Simulation summary

| formula | space group | system | theory | result |
|---|---|---|---|---|
| Nb3CrMn2AlSi2 | Amm2 | - | r2SCAN meta-GGA | formation energy -0.42 eV per atom |
| Nb3W3Mn7 | R3m | double counting: fixed, bands: r2scan, kelvin: 600 | r2SCAN+DMFT at 600 K with a fixed double counting, paramagnetic | paramagnet's gap by DMFT 0.0 eV; paramagnet's largest lasting local moment along one axis by DMFT 0.68 μB; largest instantaneous local moment along one axis by DMFT 2.20 μB |
| Zr2AgB3 | P-3m1 | - | r2SCAN meta-GGA | shear modulus 109 GPa; Young's modulus 268 GPa |
| VAu5BeSb3 | Cm | - | r2SCAN+rVV10 | formation energy -0.07 eV per atom |
| Co2Ge3S8 | P-4 | - | r2SCAN meta-GGA | largest atomic moment 2.25 μB; magnetisation 0.00 T; lead of parallel spins over the best other order -125 meV per magnetic atom |
| Ni3O4 | Cmmm | - | r2SCAN meta-GGA | shear modulus 86 GPa; Young's modulus 220 GPa |
| LiVSiO4 | P4122 | - | r2SCAN+U | magnetic moment 0.00 μB per atom |
| Ba3Nb2O8 | C2/c | - | G0W0 with the Bethe-Salpeter equation (from r2SCAN) | theoretical optical gap by G0W0 and the Bethe-Salpeter equation 5.76 eV; energy of the lowest direct exciton by G0W0 and the Bethe-Salpeter equation 5.77 eV; theoretical binding energy of the exciton that the optical gap counts 1.06 eV |